Calculated properties

gas-phase silylation Mo(CH2CHCH2)Cp(CO)2 + SiHCl3 → Mo(SiCl3)Cp(CO)2 + CH3CHCH2; PBE0-D3(BJ)//ωB97X-D3(BJ) (remark: not checked against measurements; DFT didn't confirm the whole path; part of the path wasn't followed, so the barrier may be higher); enthalpy change from the separated reactants to the singlet activated complex at 298 K 72.4 kJ mol⁻¹
gas-phase reaction SiH2INH2 + NH3 → SiH2(NH2)2 + HI; CCSD(T)//ωB97X-D3(BJ) (remark: the same calculation in ωB97M-V missed its lab check on activation energies; a lower saddle may exist; its basis overbinds saddles with such heavy atoms, so the barrier is probably too low); TS enthalpy at 298 K relative to separated reactants (singlet pathway, step 2 of 2) 6.8 kJ mol⁻¹
gas-phase ligand-exchange reaction Ir(CH2CHCH2)(CO)3 + Zn(C2H5)2 → Ir(C2H5)(CO)3 + Zn(CH2CHCH2)(C2H5); r²SCAN-D4//ωB97X-D3(BJ) (remark: not checked against measurements; DFT didn't confirm the whole path; the saddle lies below the separated products; part of the path wasn't followed, so the barrier may be higher); enthalpy change from the separated reactants to the singlet activated complex at 298 K -1.3 kJ mol⁻¹
gas-phase ligand-exchange reaction Pt(CH2CHCH2)2 + AlH3 → PtH(CH2CHCH2) + AlH2(CH2CHCH2); CCSD(T)//ωB97X-D3(BJ) (remark: not checked against measurements; a lower saddle may exist; its basis overbinds saddles with such heavy atoms, so the barrier is probably too low); TS enthalpy at 298 K relative to separated reactants (singlet pathway, step 1 of 2) -53.6 kJ mol⁻¹